Calculated properties

With DFT-PBEsol, we obtain for cubic HfTa₂ [Fd3̄m] (remark: without LO-TO splitting) a highest phonon wavenumber at q = 0 (without LO–TO splitting) of 239 1/cm.

Calculations on monoclinic InGaAl₄N₆ [Cm] with DFT-PBE yield a calculated VBM–CBM gap of 2.28 eV.